A surface Co atom (bonded to 9 Co, and to O of the adsorbate; level with the adsorbate-free surface's top heavy atom; one of 2 alike) beside reacted MoOCl4 (split into Cl2MoO (on Co) and 2 × Cl (on Co)) on clean (0001) surface of cobalt (areal coverage of 1.19 per square nanometer) was studied in r²SCAN ΔSCF on r²SCAN+rVV10 geometries (remark: its lab check passed, but had no case like this; its calibration, in a metal, may not carry over; other products may be lower; about the mean of a spin-split line), where its EB(Co 2p3/2) (EF = 0, calibrated to one experimental line) equals 778.33 eV.
Within r²SCAN+rVV10//rev-vdW-DF2, N2H4 adsorbed on Ru(0001) (remark: the same calculation in rev-vdW-DF2 missed its lab check on binding energies) is found to have an adsorption free energy in the harmonic approximation at 200 °C and 10 Pa of -0.63 eV, an adsorption free energy in the harmonic approximation at 300 °C and 10 Pa of -0.37 eV and an adsorption free energy in the harmonic approximation at 400 °C and 10 Pa of -0.12 eV.
Within transition-state theory on r²SCAN+rVV10, the reaction ZrCl4 → ZrCl3* + Cl* (dissociative adsorption) on bare monoclinic HfO2(-111) (1.31 nm² cell) (remark: this method missed its lab check on barriers) is found to have a log10(k/s⁻¹) from the adsorbed state at 100 °C of 6.5, a log10(k/s⁻¹) from the adsorbed state at 200 °C of 7.8, a log10(k/s⁻¹) from the adsorbed state at 300 °C of 8.7 and a log10(k/s⁻¹) from the adsorbed state at 400 °C of 9.3.
Within r2SCAN, an interstitial H atom next to an interstitial H atom (H_{i}–H_{i}) in CaF2 (calcium fluoride) (Fm-3m) (ground-state configuration in each charge state) (remark: the pair may not be bound; not checked against measurements) is found to have a (0/2+) level relative to the valence band maximum of 2.72 eV, a shift per unit pressure of the (+2/0) defect level measured from the valence band edge, ET − EV of -35 meV/GPa and a pressure coefficient of EC − ε(+2/0) of 102 meV/GPa.
Within rev-vdW-DF2//r²SCAN+rVV10, the reaction NH3(g) + Cl* → NH2* + HCl(g) (exchange with a surface group; the molecule's H atom bonds to the surface group's Cl atom, and the rest of the molecule stays on the surface) at a surface Al atom on H/AlN(0001), with the reaction site excluded from the H coverage (0.75 ML H coverage, H on an adjacent Al, 1.00 nm² surface cell) (remark: not checked against measurements) is found to have an adsorption energy before reaction, E(adsorbed) − E(separated) of -2.58 eV and a ΔE_rxn from the separated reactants to the separated products of 0.07 eV.
Within HSE06, H interstitial near the amorphous SiO2/amorphous InGaZnO4 interface (0.9 Å from interface 1 in a-InGaZnO4, bonded to 1 O for q = +1 and to 2 Ga for q = -1) (remark: one site in one model; one charge is only metastable; this method missed its lab check) is found to have a +1/0 CTL referenced to the VBM of amorphous InGaZnO4 of 5.87 eV, a depth of the (+1/0) defect level below the conduction band edge of amorphous InGaZnO4 of -3.25 eV, a +1/0 CTL referenced to the VBM of amorphous SiO2 of 6.25 eV, a depth of the (+1/0) defect level below the conduction band edge of amorphous SiO2 of 1.22 eV, a +1/-1 CTL referenced to the VBM of amorphous InGaZnO4 of 3.77 eV and a depth of the (+1/-1) defect level below the conduction band edge of amorphous InGaZnO4 of -1.15 eV.
Within HISS, an interstitial K atom (K_{i}) in α-quartz SiO2 (P3221) (total magnetization (μB): 1 for q = 0, 0 for q = -1, metastable minimum for q = -1) (remark: one charge is never the lowest (negative U); such values missed their lab check) is found to have an E_rel (q = 0, from the q = -1 geometry) of 3.68 eV and an E_rel (q = -1, from the q = 0 geometry) of 2.26 eV.
NH3 on the α-Al2O3(0001) facet, hydroxylated with 5.1 terminal and 5.1 bridging OH per nm² (molecularly adsorbed at 0.73 per nm²) was studied in r²SCAN+rVV10 (remark: at best metastable, as a reacted form is lower in r2SCAN+rVV10; a bond of the surface opens), where its Bader net charge on the adsorbed molecule or its fragments equals 0.03 e and its ΔE_vac on adsorption equals -0.98 eV.
P on the As site (PAs) in InAs (indium arsenide) (neutral charge state, defect density 1×10²⁰ cm⁻³) was studied in r²SCAN + T-matrix and Boltzmann transport (remark: this method missed its lab check; the host's gap nearly or wholly closes in this functional), where its average phonon-defect scattering rate at 0.5 THz equals 0.011 ns⁻¹, its average phonon-defect scattering rate at 1 THz equals 0.28 ns⁻¹, its average phonon-defect scattering rate at 1.5 THz equals 5.3 ns⁻¹ and its average phonon-defect scattering rate at 2 THz equals 15 ns⁻¹.
Within ωB97X-D3(BJ), gaseous GeH2Br⁺ (singlet, cation of: bromogermyl radical) is found to have a zero-point energy of 0.433 eV.
Within HSE06 on r²SCAN geometries, a Ga atom (bonded to 4 O; 2.07 Å from the defect) at an O vacancy (charge +2; the missing O was bonded to 3 In and 1 Ga; nearest metals Ga at 2.1 Å, In at 2.3 Å, In at 2.6 Å, In at 2.6 Å and Ga at 3.3 Å) in a-InGaZnO4 at a low density of 5.53 g/cm³ (remark: such values missed their lab check; a learned potential made the glass; includes a lasting rearrangement of the glass) is found to have a gallium-71 quadrupolar coupling C_Q of 24.6 MHz.
An O atom (bonded to 3 In and 1 Zn; 3.84 Å from the defect) at an O vacancy (charge +2; the missing O was bonded to 4 In; nearest metals In at 1.7 Å, In at 2.1 Å, In at 2.3 Å, In at 2.5 Å and Zn at 3.2 Å) in a-InGaZnO (In:Ga:Zn = 5:1:6) was studied in r2SCAN (remark: not checked against measurements; a learned potential made the glass; includes a lasting rearrangement of the glass; without the cell's charged background, about 0.2 eV higher per unit of positive charge; with the core hole its sign may differ), where its initial-state O 1s binding energy relative to the average for oxygen in the defect-free film equals 0.54 eV and its defect-induced initial-state shift in the O 1s binding energy of the same atom equals 0.64 eV.
gaseous Pd(hfac)2 (name: bis(hexafluoroacetylacetonato)palladium) was studied in r²SCAN-D4//ωB97X-D3(BJ) (remark: not checked against measurements; an electronic state is unsure), where its EA (vertical) equals 1.87 eV.
gaseous Me2SO (name: dimethyl sulfoxide) was studied in ωB97M-V without VV10//ωB97X-D3(BJ), where its μ equals 4.08 D.
the second transition state in the aqueous oxidation of the Si-Si bond of SiH2(OH)-SiH2BH3⁻ (a cluster model of boron-doped silicon) by HO2⁻ (3 further explicit waters, etchant at 1 mol/L, multistep oxidation; at this point: Si-O forms, Si-Si breaks, O-O breaks and H transfer) was studied in ωB97M-V/SMD//B3LYP-D4 (remark: continuum solvation is poor at so high a charge), where its Si-Si WBO (bond to leaving group) equals 0.75, its intrinsic atomic orbital partial charge on the central silicon atom equals 0.96 e and its IAO charge q(Si) of the leaving atom equals 0.30 e.
Within LAK on r²SCAN geometries, an In atom (neighbours O at 2.03, 2.09, 2.12, 2.18 and 2.32 Å; nearest metal Zn at 3.11 Å; 3.28 Å from the defect) at interstitial H (charge 0; as H on metal; nearest metals Zn at 1.7 Å, Zn at 1.8 Å, In at 2.4 Å, Zn at 3.2 Å and In at 3.3 Å) in amorphous indium-zinc oxide (1:1 In:Zn) (remark: a learned potential made the glass; the structure isn't a minimum in HSE06; the isotropic part lacks core polarization; this form is never the stable one in HSE06) is found to have an a_iso(¹¹⁵In) of -51.9 MHz, a principal hyperfine parameter Aii of ¹¹⁵In (smallest in magnitude) of -50.0 MHz, a ¹¹⁵In hyperfine coupling tensor principal component (intermediate in magnitude) of -51.3 MHz and a largest-magnitude eigenvalue of the In-115 hyperfine matrix of -54.5 MHz.
Within RPBE//rev-vdW-DF2, the dissociation of adsorbed AlClI into adsorbed AlI and Cl on the Al/Ni-terminated NiAl(110) surface (remark: this method puts whole depositions too far uphill) is found to have a reaction energy with each species adsorbed separately of 0.50 eV.
An O atom (bonded to 3 In; 2.40 Å from the defect) at interstitial H (charge -1; as a hydroxyl; nearest metals In at 2.6 Å, Ga at 2.6 Å, In at 2.8 Å, In at 2.8 Å and In at 3.1 Å) in amorphous In-Ga oxide (In:Ga = 3:1) was studied in r2SCAN (remark: not checked against measurements; a learned potential made the glass; it may ionize in a larger cell; metals trap two of the electrons, and in HSE06 such forms are almost never as stable as charge +1; includes a lasting rearrangement of the glass; without the cell's charged background, about 0.2 eV higher per unit of positive charge; with the core hole its sign may differ), where its initial-state O 1s binding energy relative to the average for oxygen in the defect-free film equals -0.51 eV and its defect-induced initial-state shift in the O 1s binding energy of the same atom equals 0.13 eV.
Within PBE0-D3(BJ)//ωB97X-D3(BJ), gaseous GaEt2Cl (name: chlorodiethylgallium) is found to have an IP_vert of 9.14 eV.
Within r2SCAN, 1L-NbOI2 (NbOI2-type) (in a form with no polar shift, on the polar form's lattice) (remark: not checked against measurements) is found to have an energy difference ΔE (this structure minus the polar one) of 45.67 meV per 8-atom cell.
Within r²SCAN with HSE06 band edges, an interstitial As atom (As_{i}) in zinc-blende Ge0.5Si0.5 (remark: a lower state may be missing) is found to have a zero-phonon energy for electron capture at a centre of charge +1 of 0.63 eV, a lattice relaxation energy for electron capture by the +1 charge state of 0.23 eV, a mean phonon energy of the q → q − 1 electron-capture transition with q = +1 of 21 meV, a HR factor S, lower limit (e⁻ capture, charge state +1) of 11.0, a classical electron capture barrier for charge state +1 of 0.17 eV and a spectral width of the emission at T = 300 K (e⁻ capture, initial q = +1) of 0.26 eV.
Within r²SCAN+rVV10, the reaction NH3(g) → NH2* + H* (dissociative adsorption) at two neighbouring atoms of a step's edge (bare Si and bare Si) on Si(001)-(2×1):H surface with SB steps of the nonrebonded type, bare only at the reaction site (4.73 nm² slab cell) (remark: not checked against measurements) is found to have an adsorption energy before reaction, E(adsorbed) − E(separated) of -1.44 eV and an energy of the product relative to the separated reactants of -2.48 eV.
Mo in place of one Si atom 5.6 Å below the Si-terminated ZrSi2(021) surface (axes c < a < b, Mo relaxes off the site) was studied in BEEF-vdW on rescaled rev-vdW-DF2 geometries (remark: the same calculation in rev-vdW-DF2 missed its lab check on pure metals), where its substitution energy of Mo for Si relative to bulk Mo and bulk Si equals 1.95 eV.
An O atom (neighbours Zn at 1.90 Å (which has 4 O), Zn at 1.98 Å (4 O), In at 2.13 Å (5 O), In at 2.57 Å (6 O)) in amorphous In-Zn oxide (In:Zn = 1:3) (defect-free, quenched sample 3, 1 eV broadening, energy scale calibrated to ZnO's measured peak) was studied in r²SCAN with half a core hole (remark: such values missed their lab check; a learned potential made the glass), where its onset energy of the oxygen K-edge NEXAFS spectrum at the 0.25 Mb level equals 531.52 eV, its O K-edge XAS centroid (528–548 eV) equals 538.38 eV, its position of the 1st of 2 absorption peaks at the O K edge equals 536.9 eV and its O K-edge absorption peak energy (2nd of 2 peaks) equals 542.9 eV.
Within r2SCAN, titanium on the zinc site with added hydrogen near the interface of a-Al2O3 on a-InGaZn4O7 (a-InGaZn4O7 side of interface 1, d = 2.3 Å) (remark: one site in one model; shallow levels aren't counted; includes a wider rearrangement of the stack) is found to have a q for E_VBM ≤ EF ≤ E_CBM in a-InGaZn4O7 of 3 e.
the isolated neutral Mn–Ru diatomic system (energetically lowest electronic state obtained) was studied in scalar-relativistic r²SCAN, where its excitation energy from the lowest to the next electron configuration found at 1.8 Å equals 0.01 eV and its excitation energy from the lowest to the next electron configuration found at 2 Å equals 0.41 eV.
B3-type ZnO with cation-site occupancies of 25% Na and 25% Ga (σ = 0, single SQS configuration, Zn24Na12Ga12O48) was studied in PBEsol (remark: not checked against measurements), where its relative energy with respect to the wurtzite phase equals 28.1 meV per formula unit.
Within r²SCAN+rVV10//rev-vdW-DF2, the surface step Al(CH3)2Cl2* + Ti(CH3)Cl2* → Ti(CH3)2Cl2* + Al(CH3)Cl2* on the aluminum-terminated (110) face of Al3Ti (remark: this method puts whole depositions too far uphill; may include the slab's own magnetism) is found to have a reaction energy with each species adsorbed separately of -0.64 eV.
Within B2GP-PLYP-D3(BJ)//ωB97X-D3(BJ), cleavage of the RuCl3–Br bond in gas-phase RuCl3Br (remark: not checked against measurements; a ground state's spin is unsure) is found to have a bond dissociation energy at 0 K of 2.23 eV.
the prereaction complex for the ligand exchange Rh(CH2CHCH2)3(g) + AlH3(g) → RhH(CH2CHCH2)2(g) + AlH2(CH2CHCH2)(g) (total electron spin 0) was studied in ωB97M-V//ωB97X-D3(BJ) (remark: not checked against measurements), where its enthalpy relative to the separated reactants at 298 K equals -66.5 kJ/mol.
surface decomposition of (CH3)3CN* to CH3C(CH2)(CH3)N* + H* on the Si termination of tetragonal-phase MoSi2(112) was studied in harmonic transition-state theory on optB88-vdW//rev-vdW-DF2 (remark: the same calculation in rev-vdW-DF2 missed its lab check on barriers), where its log10 kf(200 °C) in s⁻¹ equals -6.0, its log10 kf(300 °C) in s⁻¹ equals -2.7 and its log10 kf(400 °C) in s⁻¹ equals -0.4.
Within LAK on r²SCAN+rVV10 geometries, 2H-phase WSe2 (P63/mmc) with 2% V-for-W substitution (dopant concentration 3.2×10²⁰ cm⁻³) (bulk layered structure, periodically repeated neutral impurities, r2SCAN+rVV10 lattice of the pure host, spin-orbit coupling not included) (remark: the same calculation in HSE06 missed its lab check; the sampled k-points may miss some valleys) is found to have a hole optical mass of 0.881 m0 and an intraband plasma frequency of 0.710 eV.